DFT results

formula  space group  case  theory  RPA-corrected E_f(VX) for the most electronegative element X [eV]
CrB-type ZrAl  -  neutral Al vacancy  r2SCAN with the RPA's correction  2.90
ordered Ta0.25Nb0.75N  P-6m2  neutral N vacancy  r2SCAN with the RPA's correction  4.49
LuNb3O6  P-62m  neutral O vacancy  r2SCAN with the RPA's correction  5.96